1. cubic Tm$_3$Pd$_8$Sb$_4$ (Fm$\bar{3}$m, #225): DFT-r2SCAN (remark: −1.69 eV on another face) adsorption energy of CO by r2SCAN -1.21 eV
2. tetragonal CdBeS$_2$(102) (I$\bar{4}$2d, #122): DFT-r2SCAN surface energy 0.52 J/m2
3. monoclinic SrPt$_4$As$_6$ (C2/c, #15): DFT-HSE06 theoretical least direct gap 0.51 eV, theoretical band gap with spin-orbit coupling 0.49 eV
4. SrCu2O2 (I41/amd), neutral O vacancy: DFT-r2SCAN change of the net moment by a vacancy 0.00 μB
5. In3GaP4 (P-43m), (100) surface: r2SCAN+rVV10 surface energy 1.15 J/m2
6. Bi8In4CrNb3O28 (P1): DFT-r2SCAN (remark: the magnetic order is undecided) magnetic moment 0.02 μB/atom
7. tetragonal Ta$_5$Ga$_3$ (I4/mcm, #140): DFT-r2SCAN magnetic moment 0.00 μB/atom
8. Lu4Ni2PbGe4 (C2/m), (40-1) surface, no spin: DFT-r2SCAN surface energy 1.05 J/m2
9. monoclinic KNaCdP$_2$O$_7$ (P2$_1$/c, #14): DFT-r2SCAN magnetic moment 0.00 μB/atom
10. triclinic CaAg$_7$Cd$_4$Ge$_4$S$_{16}$ (P1, #1): DFT-r2SCAN bulk modulus 50 GPa
11. monoclinic GeSiS$_3$(100) (P2$_1$/c, #14): HSE06, as a correction to r2SCAN+rVV10 ionisation energy by HSE06 6.36 eV, electron affinity by HSE06 at the most stable face 3.46 eV
12. hexagonal Zr$_5$Si$_3$N (P6$_3$/mcm, #193): DFT-r2SCAN volume 16.9 Å³/atom
13. triclinic Ag$_4$Ta$_7$NbF$_{48}$(102) (P1, #1): r2SCAN+D4 surface energy 0.17 J/m2
14. monoclinic KLiF$_2$ (C2/c, #15): DD-r2SCANH excess of the least direct gap over the band gap by DD-r2SCANH 0.02 eV
15. MgTi4N5 (Immm): DFT-r2SCAN bulk modulus 269 GPa
16. L12 Mg3In (Pm-3m): DFT-r2SCAN magnetic moment 0.00 μB/atom